Cu1 Hg1 O2 (No. 156); SevenNet-l3i5 (machine-learned potential) (remark: doubtful: it relaxed to a cell whose proportions differ from the given one's by over 8%); lowest Γ-point phonon frequency excluding acoustic modes (imaginary reported as negative) 30.39 cm^-1
MgO (P42/mnm); DFT (PBEsol); lowest Γ-point phonon frequency excluding acoustic modes (imaginary reported as negative) 103.5 cm^-1
K3Cl2Br (I4/mmm), +1% uniaxial strain along [110]; PET-OMAD-S (machine-learned potential); lowest Γ-point phonon frequency excluding acoustic modes (imaginary reported as negative) 39.00 cm^-1
WZ AlAs; PET-OMat-S (machine-learned potential); lowest Γ-point phonon frequency excluding acoustic modes (imaginary reported as negative) 73.11 cm^-1
Ga1 In1 P1 Sb1 (No. 160), +1.6% uniaxial strain along [0001]; DFT (PBEsol); lowest Γ-point phonon frequency excluding acoustic modes (imaginary reported as negative) 49.00 cm^-1
Ca1 I2 (No. 186), on the lattice of CdI2; PBE+D3(BJ); lowest Γ-point phonon frequency excluding acoustic modes (imaginary reported as negative) 25.86 cm^-1; one-third of the trace of the high-frequency dielectric tensor 4.326; orientationally averaged refractive index in the long-wavelength limit 2.080; extraordinary minus ordinary refractive index -0.017 [measured: unstrained Ca1 I2 (P-3m1): refractive index = 1.8 (at 410 nm)]
O2 Zr1 (No. 137), +1.2% uniaxial strain along [110]; DFT (PBEsol); lowest Γ-point phonon frequency excluding acoustic modes (imaginary reported as negative) 103.8 cm^-1; one-third of the trace of the high-frequency dielectric tensor 5.601; orientationally averaged refractive index in the long-wavelength limit 2.367 [measured: O2 Zr1 (tetragonal, P42/nmc): refractive index = 2.05 (film, visible region, approximate); unstrained O2 Zr1 (tetragonal, P42/nmc): electronic permittivity = 4.9 (average over directions)]
Sc3InGa2N6 (C2); PET-MAD-S 1.6 (machine-learned potential); lowest Γ-point phonon frequency excluding acoustic modes (imaginary reported as negative) 120.9 cm^-1
purple plague (AuAl2) (No. 225), +0.5% uniaxial strain along [111]; DFT (PBEsol); lowest Γ-point phonon frequency excluding acoustic modes (imaginary reported as negative) 226.3 cm^-1
Ba1 Ge1 O3 (No. 38); DFT (PBEsol); lowest Γ-point phonon frequency excluding acoustic modes (imaginary reported as negative) 99.05 cm^-1
Cu1 Ru1 Ta1 Ti1 (No. 99); DFT (PBE); lowest Γ-point phonon frequency excluding acoustic modes (imaginary reported as negative) 108.3 cm^-1
Mo2 Nb1 W2 (No. 69); PET-MAD-S 1.6 (machine-learned potential); lowest Γ-point phonon frequency excluding acoustic modes (imaginary reported as negative) 66.41 cm^-1